Computed values

HISS predicts that the F dopant at the O site of amorphous In-Zn-O with cation ratio In:Zn = 2:1 (O site originally coordinated by three In atoms at 2.05, 2.11 and 2.13 Å) (remark: a learned potential made the glass; not checked against measurements; one site in one model) has a reaction energy of filling the O vacancy (negative if favourable) (from ½F2, charge 0 when empty and +1 when filled, Fermi level at the conduction band minimum) of -4.52 eV and a reaction energy of filling the O vacancy (negative if favourable) (from ½F2, charge +2 when empty and +1 when filled, Fermi level at the conduction band minimum) of -4.53 eV.